Relaxed structures from a DFT study of Cr at the coincidence interface of Cu(111) with Ru(0001)

They can include metastable forms and reference structures, such as a clean host or a free molecule. Learned potentials proposed many of the starting structures, and made any amorphous part.

A slab (CrCu91Ru48, net moment 4.8 μB), relaxed in r2SCAN with the first 25 atoms held:
140
Lattice="8.8487 2.1895 0 -6.3205 6.5684 0 0 0 34.05" pbc="T T F"
Ru 1.866 1.82 12.896
Ru -0.639 2.51 12.896
Ru 6.286 2.876 12.884
Ru 3.737 3.631 12.874
Ru 1.248 4.398 12.884
Ru -1.245 5.075 12.879
Ru 5.706 5.415 12.874
Ru -3.764 5.81 12.884
Ru 3.176 6.228 12.874
Ru -6.305 6.564 12.896
Ru 0.625 6.947 12.879
Ru -1.93 7.631 12.879
Cu 0.414 1.442 15.114
Cu 5.542 1.466 15.132
Cu 0.399 5.747 15.132
Cu -2.17 5.871 15.132
Cu 3.009 1.429 15.15
Cu 1.751 3.516 15.176
Cu -0.872 3.696 15.15
Cu 6.798 3.752 15.176
Cu -4.779 5.815 15.176
Cu 1.633 7.959 15.15
Cu 4.342 3.646 15.269
Cu -3.458 3.742 15.269
Cu 2.887 5.697 15.269
Ru 3.358 2.173 6.508
Ru 0.829 2.9 6.508
Ru 7.786 3.263 6.508
Ru -1.698 3.626 6.508
Ru 5.255 3.994 6.511
Ru 2.728 4.726 6.51
Ru 0.199 5.454 6.504
Ru -2.329 6.185 6.505
Ru 4.626 6.549 6.511
Ru -4.855 6.917 6.508
Ru 2.099 7.28 6.507
Ru -0.432 8.009 6.505
Ru 1.886 1.807 8.612
Ru -0.642 2.534 8.613
Ru 6.31 2.902 8.607
Ru 3.781 3.632 8.605
Ru 1.256 4.361 8.606
Ru -1.274 5.087 8.599
Ru 5.678 5.453 8.605
Ru -3.802 5.819 8.606
Ru 3.153 6.186 8.604
Ru 0.625 6.916 8.599
Ru -1.908 7.646 8.599
Ru 2.52 8.74 8.612
Ru 3.362 2.171 10.775
Ru 0.833 2.907 10.78
Ru 7.785 3.262 10.781
Ru -1.691 3.63 10.775
Ru 5.255 3.989 10.788
Ru 2.728 4.734 10.787
Ru 0.201 5.462 10.753
Ru -2.318 6.185 10.753
Ru 4.636 6.549 10.787
Ru -4.847 6.915 10.78
Ru 2.1 7.283 10.775
Ru -0.432 8.005 10.754
Cu 1.681 0.73 17.212
Cu 0.392 2.889 17.213
Cu 8.015 2.883 17.212
Cu -0.878 5.096 17.229
Cu 0.42 7.249 17.229
Cu -2.094 7.297 17.23
Cu -2.123 2.916 17.258
Cu 2.962 2.894 17.258
Cu 5.52 2.888 17.271
Cu 1.645 5.047 17.27
Cu -3.396 5.137 17.271
Cu 4.206 5.087 17.315
Cu 2.93 7.26 17.257
Cu 6.751 2.15 19.31
Cu -0.856 2.152 19.298
Cu 1.669 2.171 19.299
Cu 4.213 2.17 19.319
Cu 0.393 4.343 19.308
Cu 2.934 4.349 19.335
Cu 5.473 4.347 19.336
Cu -2.126 4.358 19.314
Cu -5.9 6.544 19.298
Cu -0.852 6.544 19.302
Cu 1.678 6.532 19.314
Cu -3.379 6.566 19.31
Cu 4.205 6.551 19.333
Cu 0.406 1.425 21.369
Cu 2.933 1.437 21.378
Cu 5.468 1.429 21.376
Cu -3.386 3.616 21.388
Cu -0.862 3.61 21.368
Cu 1.667 3.615 21.38
Cu 4.2 3.617 21.399
Cu 6.731 3.608 21.381
Cu -4.646 5.815 21.38
Cu -2.123 5.812 21.369
Cu 0.408 5.804 21.368
Cu 2.94 5.807 21.39
Cu 1.682 7.992 21.376
Cu 1.665 0.703 23.446
Cu -2.126 2.879 23.438
Cu 0.402 2.881 23.434
Cu 7.989 2.878 23.446
Cu -3.389 5.079 23.438
Cu -0.86 5.074 23.418
Cu 1.672 5.074 23.438
Cu -2.125 7.27 23.433
Cu 0.41 7.264 23.434
Cu 2.93 2.887 23.46
Cu 5.462 2.883 23.459
Cu 4.199 5.076 23.465
Cu 2.941 7.266 23.451
Cu -0.866 2.141 25.492
Cu 4.197 2.143 25.519
Cu 6.719 2.137 25.517
Cu 1.659 2.157 25.517
Cu -2.126 4.337 25.475
Cu 0.4 4.337 25.475
Cu 2.925 4.337 25.522
Cu 5.461 4.341 25.522
Cu -5.918 6.527 25.509
Cu -3.393 6.534 25.491
Cu -0.862 6.526 25.473
Cu 1.673 6.526 25.493
Cu 4.206 6.529 25.52
Cu -0.864 3.579 27.515
Cu -2.148 5.808 27.513
Cu 0.423 5.804 27.515
Cu 0.396 1.412 27.554
Cu 2.922 1.424 27.554
Cu 5.456 1.392 27.581
Cu -3.37 3.614 27.584
Cu 1.647 3.617 27.582
Cu 4.194 3.604 27.559
Cu 6.719 3.592 27.556
Cu -4.654 5.8 27.554
Cu 2.942 5.796 27.557
Cu 1.671 7.98 27.553
Cr -0.868 5.064 29.574

A slab (CrCu91Ru48, net moment 4.8 μB), relaxed in r2SCAN with the first 25 atoms held:
140
Lattice="8.8487 2.1895 0 -6.3205 6.5684 0 0 0 34.05" pbc="T T F"
Ru 1.866 1.82 12.896
Ru -0.639 2.51 12.896
Ru 6.286 2.876 12.884
Ru 3.737 3.631 12.874
Ru 1.248 4.398 12.884
Ru -1.245 5.075 12.879
Ru 5.706 5.415 12.874
Ru -3.764 5.81 12.884
Ru 3.176 6.228 12.874
Ru -6.305 6.564 12.896
Ru 0.625 6.947 12.879
Ru -1.93 7.631 12.879
Cu 0.414 1.442 15.114
Cu 5.542 1.466 15.132
Cu 0.399 5.747 15.132
Cu -2.17 5.871 15.132
Cu 3.009 1.429 15.15
Cu 1.751 3.516 15.176
Cu -0.872 3.696 15.15
Cu 6.798 3.752 15.176
Cu -4.779 5.815 15.176
Cu 1.633 7.959 15.15
Cu 4.342 3.646 15.269
Cu -3.458 3.742 15.269
Cu 2.887 5.697 15.269
Ru 3.356 2.174 6.508
Ru 0.827 2.9 6.508
Ru 7.784 3.263 6.508
Ru -1.699 3.627 6.508
Ru 5.254 3.995 6.511
Ru 2.727 4.726 6.51
Ru 0.198 5.454 6.504
Ru -2.33 6.186 6.505
Ru 4.624 6.55 6.511
Ru -4.857 6.917 6.508
Ru 2.098 7.28 6.508
Ru -0.433 8.009 6.505
Ru 1.885 1.807 8.612
Ru -0.643 2.535 8.613
Ru 6.309 2.902 8.607
Ru 3.78 3.633 8.605
Ru 1.255 4.361 8.606
Ru -1.275 5.088 8.599
Ru 5.677 5.453 8.605
Ru -3.803 5.819 8.606
Ru 3.152 6.186 8.604
Ru 0.624 6.916 8.599
Ru -1.909 7.646 8.6
Ru 2.519 8.74 8.612
Ru 3.361 2.171 10.775
Ru 0.833 2.907 10.78
Ru 7.784 3.262 10.781
Ru -1.691 3.63 10.775
Ru 5.254 3.99 10.788
Ru 2.728 4.734 10.787
Ru 0.201 5.462 10.753
Ru -2.319 6.185 10.753
Ru 4.636 6.55 10.787
Ru -4.848 6.915 10.78
Ru 2.1 7.283 10.775
Ru -0.433 8.005 10.754
Cu 1.681 0.729 17.212
Cu 0.392 2.889 17.213
Cu 8.015 2.882 17.213
Cu -0.878 5.096 17.229
Cu 0.419 7.249 17.23
Cu -2.094 7.297 17.23
Cu -2.122 2.916 17.258
Cu 2.962 2.894 17.258
Cu 5.521 2.888 17.271
Cu 1.644 5.048 17.27
Cu -3.395 5.137 17.27
Cu 4.207 5.087 17.315
Cu 2.93 7.26 17.257
Cu 6.749 2.15 19.312
Cu -0.856 2.152 19.299
Cu 1.669 2.17 19.298
Cu 4.213 2.169 19.318
Cu 0.391 4.344 19.306
Cu 5.475 4.348 19.335
Cu -2.126 4.359 19.315
Cu 2.934 4.35 19.332
Cu -5.9 6.542 19.299
Cu -0.854 6.544 19.304
Cu 1.677 6.533 19.314
Cu -3.38 6.565 19.311
Cu 4.206 6.552 19.333
Cu 0.408 1.422 21.368
Cu 2.933 1.434 21.378
Cu 5.465 1.428 21.379
Cu -3.383 3.618 21.391
Cu -0.862 3.611 21.368
Cu 1.667 3.616 21.372
Cu 4.202 3.618 21.391
Cu 6.732 3.609 21.383
Cu -4.645 5.812 21.386
Cu -2.125 5.812 21.374
Cu 0.405 5.805 21.368
Cu 2.94 5.809 21.386
Cu 1.68 7.992 21.378
Cu -2.122 2.882 23.443
Cu 0.403 2.879 23.424
Cu 2.931 2.888 23.443
Cu 7.992 2.879 23.447
Cu -0.864 5.076 23.424
Cu 1.671 5.077 23.428
Cu -2.128 7.267 23.445
Cu 0.405 7.263 23.438
Cu 1.669 0.695 23.45
Cu 5.462 2.884 23.454
Cu -3.389 5.078 23.454
Cu 4.201 5.078 23.455
Cu 2.936 7.266 23.454
Cu -0.857 2.144 25.495
Cu 1.663 2.147 25.496
Cu 6.723 2.141 25.508
Cu 4.189 2.151 25.509
Cu -2.126 4.339 25.497
Cu 0.401 4.336 25.46
Cu 2.929 4.343 25.498
Cu 5.463 4.339 25.512
Cu -5.916 6.533 25.521
Cu -3.386 6.523 25.52
Cu -0.867 6.524 25.492
Cu 1.668 6.525 25.496
Cu 4.189 6.526 25.524
Cu 5.458 1.415 27.548
Cu -0.882 3.592 27.52
Cu 1.684 3.592 27.521
Cu 0.402 5.816 27.517
Cu 0.403 1.432 27.581
Cu 2.933 1.408 27.553
Cu -3.397 3.604 27.556
Cu 4.195 3.603 27.551
Cu 6.722 3.602 27.551
Cu -4.654 5.794 27.561
Cu -2.111 5.783 27.58
Cu 2.913 5.786 27.583
Cu 1.67 7.988 27.554
Cr 0.401 4.34 29.582

A slab (CrCu91Ru48, net moment 4.8 μB), relaxed in r2SCAN with the first 25 atoms held:
140
Lattice="8.8487 2.1895 0 -6.3205 6.5684 0 0 0 34.05" pbc="T T F"
Ru 1.866 1.82 12.896
Ru -0.639 2.51 12.896
Ru 6.286 2.876 12.884
Ru 3.737 3.631 12.874
Ru 1.248 4.398 12.884
Ru -1.245 5.075 12.879
Ru 5.706 5.415 12.874
Ru -3.764 5.81 12.884
Ru 3.176 6.228 12.874
Ru -6.305 6.564 12.896
Ru 0.625 6.947 12.879
Ru -1.93 7.631 12.879
Cu 0.414 1.442 15.114
Cu 5.542 1.466 15.132
Cu 0.399 5.747 15.132
Cu -2.17 5.871 15.132
Cu 3.009 1.429 15.15
Cu 1.751 3.516 15.176
Cu -0.872 3.696 15.15
Cu 6.798 3.752 15.176
Cu -4.779 5.815 15.176
Cu 1.633 7.959 15.15
Cu 4.342 3.646 15.269
Cu -3.458 3.742 15.269
Cu 2.887 5.697 15.269
Ru 3.357 2.174 6.508
Ru 0.828 2.9 6.508
Ru 7.785 3.263 6.508
Ru -1.699 3.627 6.508
Ru 5.254 3.995 6.51
Ru 2.727 4.726 6.511
Ru 0.198 5.454 6.504
Ru -2.33 6.186 6.505
Ru 4.624 6.55 6.511
Ru -4.856 6.917 6.508
Ru 2.098 7.28 6.508
Ru -0.433 8.009 6.505
Ru 1.885 1.807 8.612
Ru -0.643 2.535 8.613
Ru 6.309 2.902 8.607
Ru 3.78 3.632 8.605
Ru 1.255 4.361 8.606
Ru -1.275 5.088 8.599
Ru 5.677 5.453 8.605
Ru -3.803 5.819 8.606
Ru 3.152 6.186 8.604
Ru 0.624 6.916 8.599
Ru -1.909 7.646 8.599
Ru 2.519 8.74 8.612
Ru 3.361 2.171 10.775
Ru 0.833 2.907 10.78
Ru 7.784 3.262 10.781
Ru -1.691 3.63 10.775
Ru 5.255 3.99 10.788
Ru 2.728 4.734 10.787
Ru 0.201 5.462 10.753
Ru -2.319 6.185 10.753
Ru 4.636 6.55 10.787
Ru -4.848 6.915 10.78
Ru 2.1 7.283 10.775
Ru -0.433 8.005 10.754
Cu 1.681 0.729 17.214
Cu 0.393 2.889 17.213
Cu 8.015 2.883 17.213
Cu -0.878 5.096 17.229
Cu 0.419 7.25 17.23
Cu -2.094 7.296 17.229
Cu -2.121 2.917 17.259
Cu 2.961 2.894 17.257
Cu 5.521 2.888 17.27
Cu 1.643 5.048 17.27
Cu -3.395 5.136 17.27
Cu 4.207 5.087 17.314
Cu 2.929 7.261 17.258
Cu -0.854 2.154 19.302
Cu 1.669 2.169 19.299
Cu 4.213 2.167 19.315
Cu 6.75 2.151 19.312
Cu 0.391 4.345 19.309
Cu 2.933 4.35 19.329
Cu 5.477 4.349 19.333
Cu -2.124 4.359 19.316
Cu -5.9 6.544 19.302
Cu -0.854 6.543 19.304
Cu 1.675 6.534 19.315
Cu -3.378 6.562 19.311
Cu 4.206 6.551 19.332
Cu 0.409 1.425 21.373
Cu 2.935 1.43 21.374
Cu 5.465 1.427 21.378
Cu -3.38 3.619 21.387
Cu -0.86 3.614 21.379
Cu 1.665 3.615 21.372
Cu 4.201 3.617 21.38
Cu 6.734 3.613 21.383
Cu -4.644 5.81 21.383
Cu -2.121 5.81 21.382
Cu 0.402 5.807 21.374
Cu 2.936 5.808 21.38
Cu 1.677 7.994 21.379
Cu 1.67 0.693 23.446
Cu 0.405 2.884 23.439
Cu 2.932 2.882 23.428
Cu 5.462 2.886 23.442
Cu -0.862 5.076 23.45
Cu 1.663 5.077 23.428
Cu 4.201 5.078 23.433
Cu -2.123 7.264 23.449
Cu 0.401 7.266 23.445
Cu 2.933 7.264 23.443
Cu -2.12 2.887 23.451
Cu 7.991 2.884 23.451
Cu -3.385 5.077 23.454
Cu -0.857 2.15 25.509
Cu 1.671 2.145 25.494
Cu 4.192 2.147 25.496
Cu 6.718 2.151 25.508
Cu -2.132 4.336 25.521
Cu 0.401 4.339 25.495
Cu 2.93 4.338 25.463
Cu 5.458 4.343 25.498
Cu -5.918 6.522 25.509
Cu -3.388 6.534 25.52
Cu -0.858 6.523 25.518
Cu 1.661 6.524 25.495
Cu 4.197 6.526 25.499
Cu 0.401 1.413 27.55
Cu 1.646 3.593 27.519
Cu 4.214 3.592 27.521
Cu 2.93 5.817 27.52
Cu 1.665 7.984 27.549
Cu 2.931 1.433 27.581
Cu 5.461 1.408 27.553
Cu -3.406 3.596 27.583
Cu -0.87 3.605 27.554
Cu 6.724 3.603 27.551
Cu -4.65 5.8 27.555
Cu -2.126 5.794 27.559
Cu 0.416 5.784 27.58
Cr 2.929 4.333 29.584
